Calculations on YInSc2Ga2N6 [Cm] with PBEsol yield a static dielectric constant of 28.2.